{"formula": "In₂O₃–GeO₂–SnO₂–ZnO glass (29.9 mol% In₂O₃, 28.6 mol% GeO₂, 24.7 mol% SnO₂, 16.9 mol% ZnO)", "xc": "r2SCAN+rVV10", "remark": "a learned potential made the glass", "density [g/cm³]": 6.27}
{"formula": "Ta₂O₅–SiO₂ glass (50.4 mol% Ta₂O₅, 49.6 mol% SiO₂)", "xc": "r2SCAN+rVV10", "remark": "a learned potential made the glass", "harmonic heat capacity (100 K) [J/(g K)]": 0.142, "harmonic heat capacity (150 K) [J/(g K)]": 0.210, "harmonic heat capacity (200 K) [J/(g K)]": 0.265, "harmonic heat capacity (250 K) [J/(g K)]": 0.308, "harmonic heat capacity (300 K) [J/(g K)]": 0.342, "harmonic heat capacity (400 K) [J/(g K)]": 0.390}
{"formula": "Ga₂O₃-In₂O₃ glass (34 mol% In₂O₃, balance Ga₂O₃)", "xc": "r2SCAN+rVV10", "remark": "a learned potential made the glass; this method failed its lab check; its conductivities tend to be low", "Allen-Feldman thermal conductivity (600 K) [W/(m K)]": 0.940}
{"formula": "Se₅₅Te₂₂In₁₆As₇ glass", "xc": "r2SCAN+rVV10", "remark": "a learned potential made the glass", "density [g/cm³]": 5.20}
{"formula": "SiO₂–Al₂O₃–ZrO₂ glass (59.4 mol% SiO₂, 14.3 mol% Al₂O₃, 26.3 mol% ZrO₂)", "xc": "r2SCAN+rVV10", "remark": "a learned potential made the glass", "Cahill-Pohl minimum thermal conductivity at 300 K [W/(m K)]": 1.0, "Cahill-Pohl minimum thermal conductivity at high temperature [W/(m K)]": 1.2, "longitudinal speed of sound [km/s]": 5.80, "transverse speed of sound [km/s]": 3.25}
{"formula": "Se₇₁Ge₂₉ glass", "xc": "r2SCAN with HSE06's shift", "remark": "a learned potential made the glass", "refractive index at 1550 nm": 2.397}
{"formula": "amorphous Si85Ge15 oxide", "xc": "r2SCAN+rVV10", "remark": "a learned potential made the glass; the cells have voids", "harmonic heat capacity (100 K) [J/(g K)]": 0.247, "harmonic heat capacity (150 K) [J/(g K)]": 0.384, "harmonic heat capacity (200 K) [J/(g K)]": 0.499, "harmonic heat capacity (250 K) [J/(g K)]": 0.596, "harmonic heat capacity (300 K) [J/(g K)]": 0.677, "harmonic heat capacity (400 K) [J/(g K)]": 0.800}
{"formula": "HfO₂–Al₂O₃–ZrO₂ glass (74.2 mol% HfO₂, 12.4 mol% Al₂O₃, 13.5 mol% ZrO₂)", "xc": "r²SCAN", "remark": "a learned potential made the glass", "static dielectric constant": 16.343}
{"formula": "ZnO–SnO₂–Ga₂O₃ glass (47.4 mol% ZnO, 37 mol% SnO₂, 15.6 mol% Ga₂O₃)", "xc": "r2SCAN+rVV10", "remark": "a learned potential made the glass", "Cahill-Pohl minimum thermal conductivity at 300 K [W/(m K)]": 0.98, "Cahill-Pohl minimum thermal conductivity at high temperature [W/(m K)]": 1.1, "longitudinal speed of sound [km/s]": 5.11, "transverse speed of sound [km/s]": 2.71}
{"formula": "amorphous Hf58Ti33Si9 oxide", "xc": "r²SCAN", "remark": "a learned potential made the glass", "static dielectric constant": 20.213}
{"formula": "Te₅₃Si₃₇Ge₁₀ glass", "xc": "r2SCAN+rVV10", "remark": "a learned potential made the glass; this method failed its lab check; its conductivities tend to be low", "Allen-Feldman thermal conductivity (100 K) [W/(m K)]": 0.116, "Allen-Feldman thermal conductivity (150 K) [W/(m K)]": 0.123, "Allen-Feldman thermal conductivity (200 K) [W/(m K)]": 0.127, "Allen-Feldman thermal conductivity (250 K) [W/(m K)]": 0.129, "Allen-Feldman thermal conductivity (400 K) [W/(m K)]": 0.132, "Allen-Feldman thermal conductivity (500 K) [W/(m K)]": 0.132}
{"formula": "amorphous Si2N2O", "case": "interstitial O, mean over sites", "xc": "HSE", "remark": "this method missed its lab check in oxides; a learned potential made the glass; only 1 of 6 sites gave a value", "vertical level above valence band (charge 0 to +1) [eV]": -0.22, "vertical level below conduction band (charge 0 to +1) [eV]": 5.36, "vertical level above valence band (charge -1 to 0) [eV]": 0.46, "vertical level below conduction band (charge -1 to 0) [eV]": 4.32}
{"formula": "Sb₅₉S₂₉Te₁₂ glass", "xc": "r2SCAN+rVV10", "remark": "a learned potential made the glass", "harmonic heat capacity (100 K) [J/(g K)]": 0.191, "harmonic heat capacity (150 K) [J/(g K)]": 0.221, "harmonic heat capacity (200 K) [J/(g K)]": 0.235, "harmonic heat capacity (250 K) [J/(g K)]": 0.243, "harmonic heat capacity (300 K) [J/(g K)]": 0.247, "harmonic heat capacity (400 K) [J/(g K)]": 0.252}
{"formula": "C₉H₂₈Si₆₃ glass (density 2.246 g/cm³)", "xc": "r2SCAN+rVV10", "remark": "a learned potential made the glass", "Young's modulus [GPa]": 98.149, "mean coordination": 4.021, "mean bond length [Å]": 2.278, "formation energy [eV/atom]": 0.179, "pressure [GPa]": 4.230}
{"formula": "amorphous Si61P25Al14 oxide", "xc": "r2SCAN+rVV10", "remark": "a learned potential made the glass; the cells have voids", "electronic dielectric constant": 2.18, "static dielectric constant": 4.04}
{"formula": "amorphous Al50Si24Zr14Hf12 oxynitride with 9% N", "xc": "r2SCAN with HSE06's shift", "remark": "a learned potential made the glass", "theoretical Tauc gap [eV]": 4.822, "refractive index at 633 nm": 1.794}
{"formula": "amorphous Al2O3", "case": "Li on Al's site, mean over sites", "xc": "r²SCAN", "remark": "the same calculation in HSE06 failed its lab check; a learned potential made the glass", "transition level above valence band (0/-1) [eV]": 0.64, "transition level above valence band (-1/-2) [eV]": 0.85, "transition level above valence band (0/-2) [eV]": 0.74}
{"formula": "HfO₂-TiO₂ glass (molar ratio 74:26)", "xc": "r2SCAN+rVV10", "remark": "a learned potential made the glass; this method failed its lab check; its conductivities tend to be low", "Allen-Feldman thermal conductivity (600 K) [W/(m K)]": 1.05}
{"formula": "Al₂O₃-TiO₂ glass (molar ratio 63.9:36.1)", "xc": "r2SCAN+rVV10", "remark": "a learned potential made the glass", "electronic dielectric constant": 3.41, "static dielectric constant": 12.3}
{"formula": "amorphous As38S62", "xc": "HSE", "remark": "a learned potential made the glass", "theoretical gap without tail states [eV]": 2.750}
{"formula": "Se₆₅Ge₂₅Ga₁₀ glass", "xc": "r2SCAN+rVV10", "remark": "a learned potential made the glass; its conductivities tend to be high", "Cahill-Pohl minimum thermal conductivity at 300 K [W/(m K)]": 0.28, "Cahill-Pohl minimum thermal conductivity at high temperature [W/(m K)]": 0.29, "longitudinal speed of sound [km/s]": 2.35, "transverse speed of sound [km/s]": 1.29}
{"formula": "La₂O₃–SiO₂–HfO₂–Al₂O₃ glass (47 mol% La₂O₃, 34.8 mol% SiO₂, 13.6 mol% HfO₂, 4.5 mol% Al₂O₃)", "xc": "r2SCAN+rVV10", "remark": "a learned potential made the glass; this method failed its lab check; its conductivities tend to be low", "Allen-Feldman thermal conductivity at 300 K [W/(m K)]": 0.669, "thermal diffusivity at 300 K [mm²/s]": 0.320}
{"formula": "ZrO₂-SiO₂-TiO₂ glass (molar ratio 35:33:32)", "xc": "r²SCAN", "remark": "a learned potential made the glass", "static dielectric constant": 14.334}
{"formula": "Ta₂O₅–La₂O₃ glass (70 mol% Ta₂O₅, 30 mol% La₂O₃)", "xc": "r2SCAN+rVV10", "remark": "a learned potential made the glass; this method failed its lab check; its conductivities tend to be low", "Allen-Feldman thermal conductivity at 300 K [W/(m K)]": 0.690, "thermal diffusivity at 300 K [mm²/s]": 0.308}